Calculated properties

PBE run on VPtAl (No. 216) finished: formation energy = -0.55 eV atom⁻¹
linear response in r2SCAN run on ScMo3B4 (Pmm2) finished: total EPC strength = 0.33
r2SCAN run on ThSnAs (P4/nmm) finished: 300 K resistivity of 8-nm-wide square nanowires calculated with the r²SCAN functional = 41.0 μΩ cm
r2SCAN+rVV10 run on Rb2PbHgBr6 (Fm-3m) finished: electron effective mass = 0.23 m₀
r2SCAN+rVV10 run on AgLuS2 (R-3m) finished: magnetic moment per atom = 0.00 μB per atom
r2SCAN run on AlPN2 (No. 9) finished: calculated smallest direct gap = 3.12 eV
r2SCAN run on Tl3(TeO3)F (No. 146) finished: density ρ = 7.66 g/cm3, ΔE vs. competing phases = 10 meV per atom, cohesive energy (E_coh) = 3.44 eV atom⁻¹
r2SCAN run on Na2Sr2Hg (No. 139) finished: density ρ = 3.64 g/cm3, ΔE vs. competing phases = 0 meV per atom, cohesive energy (E_coh) = 1.49 eV atom⁻¹, density of states at the Fermi level = 0.52 per eV per atom